Computed values

| crystal | symmetry | system | functional | remark | result |
|---|---|---|---|---|---|
| VIrRhCo | Pmmm | - | HSE06 hybrid DFT | - | S-wave velocity of the polycrystalline material 3.809 km/s; Debye temperature (elastic) 542.2 K |
| Co<sub>3</sub>PdNi<sub>2</sub> | P2/m | - | DFT-LDA | - | density of states N(E) averaged over approximately E<sub>F</sub> ± 0.2 eV 1.231 states/eV per atom; spin polarisation in the vicinity of the Fermi level -75.05 %; largest on-site spin moment 1.697 Bohr magnetons |
| In3Ga2BSb6 | P3m1 | -1% biaxial strain in the (11-20) plane | r2SCAN meta-GGA | - | strain along the (11-20) plane normal 0.784 % |
| rhombohedral Bi<sub>2</sub>Se<sub>3</sub> | - | +1% uniaxial strain along [11-20] | GFN1-xTB (tight binding) | - | strain-induced change in total energy 0.403 meV per atom; axial stress under uniaxial loading (tensile positive) 0.502 GPa |
| TiCoIrAl | P4<sub>2</sub>22 | - | PET-OMat-S (machine-learned potential) | - | V/N 13.7 A^3/atom |
| Ba<sub>2</sub>LuBiO<sub>6</sub> | C2/m | - | r2SCAN meta-GGA | - | V/N 15.6 A^3/atom |
| H<sub>5</sub>NCl<sub>2</sub> | Imm2 | - | vdW-DF2 | - | modulus of rigidity (Hill average) 4.99 GPa; Hill Young's modulus E<sub>H</sub> 13.56 GPa; VRH Poisson's ratio 0.359 |
| Sr<sub>2</sub>Nb<sub>2</sub>O<sub>7</sub> | C2/m | - | r2SCAN meta-GGA | - | mean distance d<sub>avg</sub> of the 4 nearest atoms from the Nb site 1.872 angstrom |
| Sn4Ta4TeSe3 | I4mm | - | HSE06+D3(BJ) | - | density of states N(E) averaged over approximately E<sub>F</sub> ± 0.4 eV 0.386 states/eV per atom |
| Sr<sub>6</sub>AsP<sub>2</sub>At<sub>3</sub> | C2/m | - | r2SCANh | - | computed minimum vertical band gap 2.533 eV |
| SrMnNiGa<sub>2</sub> | C2 | - | HSE06 hybrid DFT | - | computed energy band gap 0.00 eV |
| ordered HfTa<sub>3</sub>Si<sub>0.5</sub>Ge<sub>1.5</sub> | C2 | - | DFT-LDA | doubtful: it includes the strain energy of another functional's geometry | E<sub>f</sub> -0.47 eV/atom |